r²SCAN run on Mn2TiS4 [C2/m] finished: total magnetic moment per atom = 1.40 μB/atom
PET-OMat-S (machine-learned potential) run on rhombohedral RbCl [R3m, no. 160], barium atom occupying a rubidium lattice site (site 1 of 2), 1 in every 14 substituted finished: substitution energy E_sub = 0.06 eV